First-principles data

DD-PBE0 on HSE06 geometries gives C on N's site next to Hf on Al's site in wurtzite AlN (P63mc) (charge +1, spin 1/2, about C3v symmetry, nucleus: Al with 4 N at 1.89 Å, 4.26 Å from the atom with the most spin, mean of 6 alike) (remark: the isotropic part lacks core polarization) an isotropic ²⁷Al hyperfine coupling a of 0.01 MHz and an axial ²⁷Al hyperfine coupling b (A∥ = a + 2b) of 0.56 MHz.
r2SCAN on HSE06 geometries predicts that Zn on Al's site next to Zr on Al's site in α-Al2O3 (R-3c) (charge -1, spin 1/2, about C1 symmetry, nucleus: Al with 6 O at 1.81 to 2.00 Å, 3.29 Å from the atom with the most spin) (remark: the isotropic part lacks core polarization) has an isotropic ²⁷Al hyperfine coupling a of 15.8 MHz and an axial ²⁷Al hyperfine coupling b (A∥ = a + 2b) of 0.79 MHz.